DFT results

According to HSE06-D3(BJ)//r2SCAN+rVV10, the reaction Zr* + 4 F* + 2 CF3COOH(g) → ZrF2(CF3COO)2(g) + 2 HF(g) at the added Zr atom (originally bonded to 6 F) on β-ZrF$_4$(100) with one extra ZrF$_4$ unit (1.54 nm² slab cell) (remark: r2SCAN+rVV10 missed its lab check on which materials etch) has an overall reaction energy per atom removed of 2.12 eV.
According to rev-vdW-DF2//r2SCAN+rVV10, the etch reaction SnF4(s) + 3 CF3COOH(g) → SnF(CF3COO)3(g) + 3 HF(g) of bulk SnF4 (I4/mmm) (remark: only r2SCAN+rVV10 has a lab check's verdict) has an overall reaction energy per atom removed of 1.24 eV.
At the RPBE//r2SCAN+rVV10 level, the etch reaction LaCl3(s) + CH3OH(g) → LaCl2(OCH3)(g) + HCl(g) of bulk crystalline LaCl$_3$ (P63/m) (remark: only r2SCAN+rVV10 has a lab check's verdict) shows an overall reaction energy per atom removed of 1.90 eV.
According to rev-vdW-DF2//r2SCAN+rVV10, the reaction Zr* + 4 F* + iPrOH(g) → Zr vacancy + ZrF3(OiPr)(g) + HF(g) at a top Zr atom (originally bonded to 6 F; already out on the surface, 6.4 Å from its lattice site) on fluorine-terminated m-ZrO$_2$($\bar{1}$11) with a F surface density of 18.0 nm⁻² (on a reconstructed surface, cell area 1.33 nm²) (remark: r2SCAN+rVV10 missed its lab check on which materials etch; the surface has many rebuilt forms, and lower ones may exist; the surface is metastable, as it has a lower form) has an overall reaction energy per atom removed of 2.33 eV.
According to ωB97M-V//r2SCAN+rVV10, the reaction Al* + 3 F* + TMEDA(g) → Al vacancy + AlF3(TMEDA)(g) (TMEDA = tetramethylethylenediamine) at a top Al atom (originally bonded to 5 F) on (11$\bar{2}$0)-oriented α-AlF$_3$ (1.39 nm² slab cell) (remark: not checked against measurements) has an overall reaction energy per atom removed of 1.81 eV.
At the r2SCAN+rVV10 level, the reaction Mg* + 2 F* + NH3(g) → Mg vacancy + MgF(NH2)(g) + HF(g) at a top Mg atom (originally bonded to 5 F) on MgF$_2$(110) (1.58 nm² slab cell) (remark: this method missed its lab check on which materials etch) shows an overall reaction energy per atom removed of 7.53 eV.
At the HSE06-D3(BJ)//r2SCAN+rVV10 level, the reaction Cd* + 2 F* + 2 SiI4(g) → Cd vacancy + CdI2(g) + 2 SiFI3(g) at a top Cd atom (originally bonded to 7 F) on CdF$_2$(111) (1.50 nm² slab cell) (remark: r2SCAN+rVV10 missed its lab check on which materials etch) shows an overall reaction energy per atom removed of 0.70 eV.
According to r2SCAN+rVV10, the reaction Hf* + 4 F* + 4 C2H6(g) → Hf vacancy + Hf(C2H5)4(g) + 4 HF(g) at a top Hf atom (originally bonded to 6 F) on HfF4(-111) (1.78 nm² cell) (remark: this method missed its lab check on which materials etch) has an overall reaction energy per atom removed of 13.11 eV.
At the r2SCAN+rVV10 level, the etch reaction ZnF2(s) + CH3CN(g) → ZnF2(CH3CN)(g) of bulk crystalline ZnF$_2$ (P42/mnm) shows an overall reaction energy per atom removed of 2.16 eV.